According to RPBE on rescaled r2SCAN geometries, an isolated [010] nanowire with a diameter of 0.45 nm, made of Ru2Si (Pnma, no. 62) (5 atoms per repeat, as Ru3Si2, 300 K, current along the wire) (remark: not checked against measurements) has a ballistic conductance G with a rigid -0.2 eV shift of the Fermi level of 1.29 G₀, a ballistic conductance G with a rigid -0.1 eV shift of the Fermi level of 1.59 G₀, a ballistic conductance G with a rigid +0.1 eV shift of the Fermi level of 2.31 G₀ and a ballistic conductance G with a rigid +0.2 eV shift of the Fermi level of 2.67 G₀. At the hybrid DFT (HSE06) level, ScCu4Sn (F-43m, no. 216) (r2SCAN structure) (remark: the lattice has imaginary phonons at 295 K in one or more functionals) shows a Sharvin conductance per unit area through the (001) plane of 0.588 ×10¹⁵ S/m², a Sharvin conductance per unit area through the (110) plane of 0.607 ×10¹⁵ S/m² and a Sharvin conductance per unit area through the (111) plane of 0.616 ×10¹⁵ S/m². According to DFT (r2SCAN), wurtzite-structure AlN with 12.5% of its cation sites occupied by B (stress-free, one quasi-random Al42B6N48 cell, single domain) (remark: not checked against measurements) has a stress-form piezoelectric constant (e33) of 1.23 C/m2, a stress-form piezoelectric constant (e31) of -0.46 C/m2, a stress-form piezoelectric constant (e15) of -0.15 C/m2 and an e31,eff of a substrate-clamped thin film of -0.81 C/m2. According to PBEsol + Boltzmann transport with a constant mean free path, rock-salt TaC (Fm-3m) (r2SCAN structure) (remark: the same calculation in r2SCAN missed its lab check) has a normal Hall coefficient at 295 K (low field, negative for n-type conduction) of -0.941 ×10⁻¹⁰ m³/C. At the harmonic transition-state theory on optB88-vdW//rev-vdW-DF2 level, COH* → CO* + H* on Ir(211) (remark: the same calculation in rev-vdW-DF2 missed its lab check on barriers) shows a log10 kf(200 °C) in s⁻¹ of 9.7, a log10 kf(300 °C) in s⁻¹ of 10.3, a log10 kf(400 °C) in s⁻¹ of 10.6 and a common logarithm of the rate constant of the back reaction in s⁻¹ per site, at 300 °C and unit coverages of -1.7. At the RPBE ΔSCF on r2SCAN+rVV10 geometries level, an O atom (bonded to H and C, and to Si of the surface) of intact adsorbed iPrOH on (111)-oriented CoSi2 with a bare surface ending in the atomic planes Si, Co, Si (coverage 0.91 per nm²) (remark: its lab check passed, but had no case like this) shows an O 1s core-electron binding energy (CEBE) from EF on a scale anchored to one measured line of 533.98 eV. At the hybrid DFT (HSE06) level, interstitial Fe in zinc-blende SiGe (F-43m) (an ordered alloy, charge +1, spin 3/2, about C3v symmetry, nucleus: Ge with 4 Si at 2.40 to 2.47 Å and 1 Fe at 2.78 Å, 2.78 Å from the atom with the most spin, mean of 3 alike) (remark: the isotropic part lacks core polarization) shows an a_iso(⁷³Ge) of -3.48 MHz and a ⁷³Ge dipolar hyperfine constant T (A∥ = a_iso + 2T) of -0.48 MHz. At the RPBE level, C diffusion along the coincidence interface of Rh(111) with O-terminated α-quartz SiO2(0001) (matched at 13:4 surface cells, rotated by 13.9°, SiO2 strained by -1.5% and -1.5%) (remark: the same calculation in r2SCAN missed its lab check; an idealized interface) shows an energy of the segregated solute minus that at its most stable site in bulk Rh of -0.87 eV. According to HSE06 (partly with r2SCAN force constants) + T-matrix and Boltzmann transport, Au on C's site in 4H-SiC (P63mc) (4H polytype, hexagonal (h) C site, charge +1, no free-carrier scattering, 1e20 defects/cm³) (remark: the same calculation in r2SCAN missed its lab check on dopants that give free carriers; the defect's scattering is probably a little low; from a small supercell, whose images affect the defect strongly) has a ⟨τph-def⁻¹⟩ at 2 THz (IFC perturbation only) of 30 ns⁻¹, a ⟨τph-def⁻¹⟩ at 3 THz (IFC perturbation only) of 900 ns⁻¹, a ⟨τph-def⁻¹⟩ at 4 THz (IFC perturbation only) of 100 ns⁻¹, a ⟨τph-def⁻¹⟩ at 6 THz (IFC perturbation only) of 120 ns⁻¹, a ⟨τph-def⁻¹⟩ at 8 THz (IFC perturbation only) of 190 ns⁻¹ and a ⟨τph-def⁻¹⟩ at 12 THz (IFC perturbation only) of 140 ns⁻¹. At the scalar-relativistic PBE0 level, an isolated pair of neutral Cr and Fe atoms (lowest electronic state found, classical scattering by the repulsive part of the potential, by centre-of-mass energy) (remark: not checked against measurements) shows a σm at 100 eV of 2.82 Å², a σm at 300 eV of 1.79 Å², a σm at 1000 eV of 0.993 Å² and a σm at 3000 eV of 0.520 Å². According to r2SCAN on HSE06 geometries, fluorine on the arsenic site in zinc-blende gallium monoarsenide (F-43m, no. 216) (charge +1, spin 1/2, about Cs symmetry, nucleus: As with 4 Ga at 2.45 Å, 6.19 Å from the atom with the most spin, mean of 2 alike) (remark: this charge is never the stable one; rough, as it's sensitive to the k-mesh) has an eQV_zz/h at the ⁷⁵As nucleus of -3.66 MHz. According to DFT (r2SCAN), an In atom (bonded to 6 O; 3.98 Å from the defect) at an O vacancy holding one H (charge -1; as H on metal; the missing O was bonded to 4 In; nearest metals In at 1.9 Å, In at 2.0 Å, In at 2.5 Å, In at 2.7 Å and Ga at 3.6 Å) in InGaZnO4 (amorphous, low density, 5.53 g/cm³) (remark: such values missed their lab check, which had only other elements; a learned potential made the glass; metals trap two of the electrons, and in HSE06 such forms are almost never as stable as charge +1; includes a lasting rearrangement of the glass) has a QCC C_Q for In-115 of 176 MHz and an asymmetry parameter η of the electric field gradient tensor of 0.54. According to PBE0-D3(BJ)/SMD//B3LYP-D4, the aqueous cleavage of the Sn-O bond of Sn(CH3)(OH)2-OSn(OH)2CH3 (a cluster model of a tin-oxo resist) by HO2⁻ (keeping its O-O bond) (3 further explicit waters, etchant at 1 mol/L, a path on which the metal first binds the new group) (remark: this method missed its lab check; no saddle was found, so a constrained structure stands in for it; includes the metal's uptake of water; the metal may hold too few waters; forms with a further bridge, which can be much lower, were left out) has a free energy of the third transition state (Sn-O bond breaking) with respect to the isolated reactants at 25 °C of -7.0 kJ mol⁻¹. According to r2SCAN-D4//ωB97X-D3(BJ), the gas-phase dissociative ionization e⁻ + BMe3 → BMe2⁺ + CH3 + 2 e⁻ (remark: not checked against measurements) has a thermochemical threshold at 0 K of 10.18 eV. According to hybrid DFT (HSE06), V_OH defect (one H inside an O vacancy) in a-In-Ga-Zn-O with In:Ga:Zn = 10:1:1 (remark: a learned potential made the glass; not checked against measurements) has a standard deviation over sites of the reaction energy per H for filling the vacancy from H2 gas, charge state 0 empty and +1 filled, Fermi level at the CBM of 0.34 eV and a standard deviation over sites of the reaction energy per H for filling the vacancy from H2 gas, charge state +2 empty and +1 filled, Fermi level at the CBM of 0.35 eV. At the DFT (r2SCAN) level, MnP-type PtSi(010) + 1 adsorbed N atom per cell (134 Å² surface cell) shows a d(Pt–N), mean over bonds between added atoms and substrate of 2.41 Å and a d(Si–N), mean over bonds between added atoms and substrate of 1.73 Å. According to r2SCAN ΔSCF on HSE06 geometries, the mean line of the regular O atoms inside the amorphous HfO2 in a stack of a-HfO2-coated a-InGaZn4O7 (remark: one small model of the interface; includes this model's interface dipole) has an O 1s core-electron binding energy shift (ΔCEBE), with the a-InGaZn4O7 interior average set to zero of -0.54 eV. According to DFT (r2SCAN), InGaZnO4 (R3m) with Al on 6.25% of the In sites (7.7×10²⁰ cm⁻³) (crystal with Ga and Zn in separate layers, periodic array of neutral dopants, at the undoped r2SCAN lattice, no spin-orbit coupling) (remark: the same calculation in HSE06 missed its lab check) has a computed ΔEg on doping (host-like band edges) of 0.005 eV. According to DFT (r2SCAN), an O atom (bonded to 1 In and 2 Zn; 3.09 Å from the defect) at an O vacancy holding one H (charge +1; as H on metal; the missing O was bonded to 1 In and 2 Zn; nearest metals In at 1.8 Å, Zn at 2.1 Å, Zn at 2.7 Å, In at 3.6 Å and In at 3.6 Å) in amorphous InZnO_x (In/Zn = 5/1) (remark: not checked against measurements; a learned potential made the glass; without the cell's charged background, about 0.2 eV higher per unit of positive charge; with the core hole its sign may differ) has an initial-state O 1s core-level shift (CLS) from the mean O binding energy in the defect-free film of -0.28 eV and a defect-induced initial-state shift in the O 1s binding energy of the same atom of 0.16 eV. According to ωB97X-D3(BJ), the gas-phase adduct of RhCl(PF3)2 with CH3OH preceding oxidative addition to form RhH(CH3O)Cl(PF3)2 (singlet) has a relative entropy at 298 K and 1 bar (vs. separated reactants) of -164.3 J/(mol K) and a sum of Hirshfeld atomic charges Σq over the fragment from reactant 1 of -0.17 e. At the DFT (r2SCAN) level, Rb2Zn5Sb4 (Cmcm, no. 63) (r2SCAN structure, axes b < a < c) (remark: without dispersion, so weakly bound layers or chains may lie too far apart; its Fermi surface is small, so slight doping could change this greatly; it has a gap, or nearly one, in some functional, so may be no metal) shows a Sharvin conductance per unit area through the (111) plane of 0.0118 ×10¹⁵ S/m². According to DFT (r2SCAN), a stack of HfO2/nitrided SiO2 on Si(001) (interface 3, the second interface of SiO2 with HfO2) (remark: one small model of the interface; the same calculation in HSE06 missed its lab check) has a hole barrier from the VBM of amorphous SiO2 to the VBM of amorphous HfO2 (valence band offset) of -0.50 eV and a CB offset for electrons in a-SiO2 at the a-HfO2 barrier, EC(a-HfO2) − EC(a-SiO2) of -1.42 eV. At the r2SCAN+rVV10 level, tricarbonyl(trimethylenemethane)ruthenium adsorbed on a full inhibitor layer of ethanol (bound by EtOH → C2H5O* + ½ H2; 6.7 per nm²), less one molecule per cell, on W (110), bare (1.48 nm² cell) (remark: it binds more strongly between the inhibitors; the reference layer relaxed to a lower form) shows a shortest distance from the molecule's O to an inhibitor's H of 2.59 Å, a vertical distance of the precursor's Ru above the undisturbed layer's highest heavy atom of 2.9 Å and a Bader charge of the adsorbate of -0.02 e. According to r2SCAN+rVV10, 1,5-cyclooctadiene adsorbed on α-cristobalite SiO2(101) with 4.9 single silanols per nm² (coverage 0.61 per nm², intact) has a net Bader charge of the adsorbate of 0.08 e and an adsorption-induced change in vacuum level, ΔE_vac of -0.44 eV.